First-principles data

Crystal & Space group & Functional & Result \\
\hline
Y2Ir2Si2C & C2/m & r2SCAN meta-GGA & imaginary part of the dielectric constant due to interband transitions at 0.5 eV 27; imaginary part of the dielectric constant due to interband transitions at 0.75 eV 31; imaginary part of the dielectric constant due to interband transitions at 1 eV 31; imaginary part of the dielectric constant due to interband transitions at 1.25 eV 27; imaginary part of the dielectric constant due to interband transitions at 1.5 eV 17; imaginary part of the dielectric constant due to interband transitions at 2 eV 11 \\
Sr3Sc2O5Cl2 & I4/mmm & r2SCAN meta-GGA & calculated Eg^dir 4.86 eV \\